First-principles data

With HSE06, we obtain for a Mg atom occupying an In lattice site in bixbyite indium sesquioxide (charge +1, spin 1, on the In site with 6 O at a mean 2.19 Å, about C1 symmetry, nucleus: O with 1 Mg at 2.06 Å and 2 In at 2.26 to 2.28 Å, 3.08 Å from the atom with the most spin) (remark: a lower, rearranged state exists) an isotropic ¹⁷O hyperfine coupling a of -25.2 MHz, an axial ¹⁷O hyperfine coupling b (A∥ = a + 2b) of -52.3 MHz, a quadrupole coupling eQVzz/h of ¹⁷O of -11.7 MHz, a field-gradient asymmetry η of 0.15, a net spin on the atom (in its Voronoi cell) of 0.699 electrons and a net s spin on the atom (in its PAW sphere) of 0.011 electrons. Calculations on an As atom occupying a Si lattice site adjacent to an interstitial H atom in α-quartz silicon dioxide (charge +1, spin 1/2, about C1 symmetry, nucleus: O with 1 Si at 1.66 Å and 1 As at 1.73 Å, 1.73 Å from the atom with the most spin) with r2SCAN on HSE06 geometries (remark: this charge is never the stable one; in a test radical the isotropic part was over 25% off the all-electron value) yield an isotropic ¹⁷O hyperfine coupling a of -69.9 MHz and an axial ¹⁷O hyperfine coupling b (A∥ = a + 2b) of -38.6 MHz. Calculations on an As atom occupying an O lattice site in monoclinic zirconium oxide (charge 0, spin 1/2, on the O site with 3 Zr at a mean 2.09 Å, about C1 symmetry, nucleus: O with 3 Zr at 2.03 to 2.29 Å, 2.62 Å from the atom with the most spin) with HSE06 (remark: this charge is never the stable one) yield an isotropic ¹⁷O hyperfine coupling a of -21.5 MHz, an axial ¹⁷O hyperfine coupling b (A∥ = a + 2b) of -11.7 MHz, a quadrupole coupling eQVzz/h of ¹⁷O of -0.55 MHz, a field-gradient asymmetry η of 0.84, a net spin on the atom (in its Voronoi cell) of 0.076 electrons and a net s spin on the atom (in its PAW sphere) of 0.003 electrons. With HSE06, we obtain for a Si monovacancy in zircon-type hafnium orthosilicate (charge -2, spin 1, about C2 symmetry, nucleus: O with 2 Hf at 2.05 to 2.13 Å and 1 O at 2.22 Å, with the most spin, mean of 2 alike) (remark: this charge is never the stable one) an isotropic ¹⁷O hyperfine coupling a of -32.7 MHz, an axial ¹⁷O hyperfine coupling b (A∥ = a + 2b) of -65.1 MHz, a quadrupole coupling eQVzz/h of ¹⁷O of -14.7 MHz, a field-gradient asymmetry η of 0.26, a net spin on the atom (in its Voronoi cell) of 0.869 electrons and a net s spin on the atom (in its PAW sphere) of 0.015 electrons. Calculations on a Cu atom occupying a Ti lattice site in anatase titania (charge +1, spin 2, about Cs symmetry, nucleus: O with 2 Ti at 1.89 to 1.96 Å and 1 Cu at 1.95 Å, 1.95 Å from the atom with the most spin, mean of 2 alike) with PBEsol on HSE06 geometries (remark: a lower, rearranged state exists) yield an isotropic ¹⁷O hyperfine coupling a of -17.1 MHz, an axial ¹⁷O hyperfine coupling b (A∥ = a + 2b) of -5.54 MHz, a quadrupole coupling eQVzz/h of ¹⁷O of -3.83 MHz and a net spin on the atom (in its Voronoi cell) of 0.177 electrons. With DD-PBE0 on HSE06 geometries, we obtain for a N atom occupying an O lattice site adjacent to a Zn monovacancy in IGZO (space group P2/m, #10) (Ga and Zn ordered in rows, charge -2, spin 1/2, on the O site with 2 Ga and 2 Zn at a mean 2.03 Å, about Cs symmetry, nucleus: O with 1 Zn at 2.13 Å and 3 In at 2.14 Å, 2.9 Å from the atom with the most spin) an isotropic ¹⁷O hyperfine coupling a of -6.69 MHz, an axial ¹⁷O hyperfine coupling b (A∥ = a + 2b) of -2.88 MHz, a quadrupole coupling eQVzz/h of ¹⁷O of 1.24 MHz and a net spin on the atom (in its Voronoi cell) of 0.014 electrons. With DD-PBE0 on HSE06 geometries, we obtain for a N atom occupying an O lattice site in HZO (space group Pc, #7) (polar orthorhombic phase, Hf and Zr in alternate (001) planes, charge 0, spin 1/2, on the O site with 2 Hf and 1 Zr at a mean 2.11 Å, about C1 symmetry, nucleus: O with 2 Zr at 2.03 to 2.15 Å and 1 Hf at 2.13 Å, 2.82 Å from the atom with the most spin) (remark: this charge is never the stable one) an isotropic ¹⁷O hyperfine coupling a of -9.12 MHz, an axial ¹⁷O hyperfine coupling b (A∥ = a + 2b) of -4.24 MHz, a quadrupole coupling eQVzz/h of ¹⁷O of 1.76 MHz and a net spin on the atom (in its Voronoi cell) of 0.024 electrons. Calculations on an oxygen divacancy in cubic yttrium(III) oxide (space group Ia-3, #206) (charge -1, spin 1/2, about C2 symmetry, nucleus: O with 4 Y at 2.22 to 2.30 Å, 4.54 Å from the atom with the most spin, mean of 2 alike) with PBEsol on HSE06 geometries yield an isotropic ¹⁷O hyperfine coupling a of -3.81 MHz, an axial ¹⁷O hyperfine coupling b (A∥ = a + 2b) of -1.32 MHz, a quadrupole coupling eQVzz/h of ¹⁷O of -1.01 MHz and a net spin on the atom (in its Voronoi cell) of 0.028 electrons. With HSE06, we obtain for Cu on Hf's site in monoclinic HfO2 (space group P21/c) (charge -1, spin 1, about C1 symmetry, nucleus: O with 1 Cu at 2.12 Å and 3 Hf at 2.13 to 2.23 Å, 2.12 Å from the atom with the most spin) (remark: the ground state is unsure) an isotropic ¹⁷O hyperfine coupling a of -21.9 MHz, an axial ¹⁷O hyperfine coupling b (A∥ = a + 2b) of -8.52 MHz, a quadrupole coupling eQVzz/h of ¹⁷O of -2.70 MHz, a field-gradient asymmetry η of 0.18, a net spin on the atom (in its Voronoi cell) of 0.095 electrons and a net s spin on the atom (in its PAW sphere) of 0.006 electrons. Calculations on an interstitial Fe atom in alpha-aluminium oxide (space group R-3c, #167) (charge -1, spin 1/2, about C1 symmetry, nucleus: O with 4 Al at 1.87 to 1.98 Å, 2.53 Å from the atom with the most spin) with r2SCAN on HSE06 geometries (remark: this charge is never the stable one; in a test radical the isotropic part was over 25% off the all-electron value) yield an isotropic ¹⁷O hyperfine coupling a of -24.2 MHz and an axial ¹⁷O hyperfine coupling b (A∥ = a + 2b) of -2.88 MHz. Calculations on a Co atom occupying a Ga lattice site in monoclinic gallia (charge +1, spin 1/2, on the Ga site with 6 O at a mean 2.00 Å, about Cs symmetry, nucleus: O with 3 Ga at 1.91 to 2.10 Å and 1 Co at 1.95 Å, 1.95 Å from the atom with the most spin, mean of 2 alike) with r2SCAN on HSE06 geometries (remark: in a test radical the isotropic part was over 25% off the all-electron value) yield an isotropic ¹⁷O hyperfine coupling a of 1.14 MHz and an axial ¹⁷O hyperfine coupling b (A∥ = a + 2b) of 3.49 MHz. Calculations on an interstitial N atom in wurtzite zinc(II) oxide (charge +1, spin 1, about Cs symmetry, nucleus: O with 4 Zn at 1.91 to 1.99 Å, 3.75 Å from the atom with the most spin, mean of 2 alike) with PBEsol on HSE06 geometries yield an isotropic ¹⁷O hyperfine coupling a of -2.50 MHz, an axial ¹⁷O hyperfine coupling b (A∥ = a + 2b) of -0.90 MHz, a quadrupole coupling eQVzz/h of ¹⁷O of -1.10 MHz and a net spin on the atom (in its Voronoi cell) of 0.010 electrons.